{"compound": "rock-salt ScS", "space_group": "Fm-3m", "system": "C substituting for S, 1 in 16", "method": "r2SCAN", "a [Å]": 5.188, "mean distance between the dopant and its 6 nearest neighbours [Å]": 2.325, "ΔV/V (per-atom volumes) [%]": -1.251}